With r2SCAN+rVV10, we obtain for SrSnO3 perovskite (Pnma phase, (001) film biaxially strained by +2%) (remark: not checked against measurements) a mean Sr–X distance (X = bonded atom) of 2.693 angstrom, a d_min of Sr bonds of 2.525 angstrom, an effective coordination number (ECN) of strontium of 8.3, a maximum atomic displacement of Sr relative to its ideal position of 0.15 angstrom, a mean Sn–X distance (X = bonded atom) of 2.072 angstrom and a d_min of Sn bonds of 2.037 angstrom.